DFT results

r²SCAN+rVV10//rev-vdW-DF2 predicts that an adlayer of (CH3)3CN on Si-terminated NbSi2(10-12) (2.05 nm² cell) (remark: not checked against measurements; the surface itself rearranges; may be far too high, as forms that rebuild the surface were set aside) has a Ē_f per adsorbate (θ = 4.4 nm⁻², zero of energy: CH4(g), NH3(g), H2(g)) of 2.95 eV and a Ē_f per adsorbate (θ = 4.9 nm⁻², zero of energy: CH4(g), NH3(g), H2(g)) of 3.51 eV.
r²SCAN+rVV10 gives an N atom (bonded to 2 H, and to Si and Ti of the surface) of intact adsorbed NH2 on TiSi2(001) (Strukturbericht C54, clean surface) (surface coverage 0.64 nm⁻²) (remark: the thin slab distorts; the surface is metastable, as it has a lower form) a r(N-H) of 1.02 Å, a length of the N-Si bond to the substrate of 1.86 Å, a length of the N-Ti bond to the substrate of 2.25 Å and a vertical offset Δz from the highest non-H atom of the pre-adsorption surface of 1.6 Å.
r²SCAN+rVV10 gives a single Mo atom adsorbed on the Cu(111) surface at 1/4 ML N coverage (remark: not checked against measurements; the adatom is metastable, as it's lower once it enters or rearranges the surface; it may sink or react before it hops; the added element's arrangement is assumed) an adatom migration barrier for hopping in the most favorable direction of 2.083 eV.
HSE06 predicts that Cl on N's site in h-BN (P63/mmc) has a dNN(Cl–B) at q = +2 of 1.86 Å, a Δr(Cl) from the lattice site, q = +2 of 0.77 Å, a dNN(Cl–B) at q = +1 of 1.85 Å, a Δr(Cl) from the lattice site, q = +1 of 1.03 Å, a dNN(Cl–B) at q = 0 of 1.81 Å and a Δr(Cl) from the lattice site, q = 0 of 1.36 Å.
r²SCAN+rVV10 predicts that a (001) superlattice of rock-salt SrO and BaO (3 and 1 cation planes in turn, stress-free, space group P4/mmm) (remark: not checked against measurements) has an effective number of nearest neighbors around Ba of 5.9, a maximum deviation of barium from its ideal crystallographic position of 0.00 Å and a maximum deviation of oxygen from its ideal crystallographic position of 0.11 Å.
DD-r²SCAN gives a silicon-site vacancy in zircon-type hafnium orthosilicate (most stable geometry for each charge state) (remark: the same atoms are lower as another defect; not checked against measurements) a (0/-1) CTL above the VBM of 3.01 eV, a pressure coefficient of ε(0/-1) − EV of -2 meV/GPa and a pressure derivative of the (0/-1) level depth below the conduction-band minimum of 26 meV/GPa.
HSE06 gives a silver atom occupying a titanium lattice site in rutile titania (P42/mnm) a max. stable charge state q of 1 e and a q_min (lowest stable charge state) of -3 e.
RPBE//rev-vdW-DF2 predicts that the reaction CH3C* → CH2C* + H* on Al/Sc-terminated Al3Sc(111) (remark: not checked against measurements) has a reaction energy E_rxn, non-interacting separate adsorbates of -0.05 eV.
HSE06 on r²SCAN geometries predicts that an O atom (bonded to 3 In and 1 Zn; 2.81 Å from the defect) at interstitial H (charge -1; as H on metal; nearest metals In at 1.8 Å, In at 2.1 Å, In at 2.9 Å, In at 2.9 Å and In at 3.2 Å) in amorphous 10:1:1 indium-gallium-zinc oxide (remark: such values missed their lab check; a learned potential made the glass; usually not the lowest form at this charge) has a ¹⁷O quadrupolar coupling constant C_Q of 3.43 MHz.
ωB97M-V//ωB97X-D3(BJ) predicts that the MoHF5···Al(CH3)2F product complex formed by gas-phase ligand exchange between MoF6 and AlH(CH3)2 (multiplicity = 1) (remark: not checked against measurements) has a ΔH(298 K) relative to separated reactants of -224.1 kJ mol⁻¹.
PBEsol ΔSCF on r²SCAN+rVV10 geometries predicts that a Si atom (bonded to 3 H and N; one of 2 alike) of intact adsorbed trisilylamine on clean (100)-oriented TiN surface (surface coverage 0.86 nm⁻²) (remark: its lab check passed, but had no case like this; at best metastable, as a reacted form is lower) has a Si 2p3/2 BE (vs. EF, one-point calibration to experiment) of 101.98 eV.
ωB97M-V//r²SCAN+rVV10 gives SiH4 adsorbed on Cl-terminated Si0.5Ge0.5(100)-(2×1) (one Cl per dimer atom) (1.22 nm² supercell) (remark: not checked against measurements; one random arrangement of the alloy) a molecular E_ads, negative for exothermic adsorption of -0.16 eV.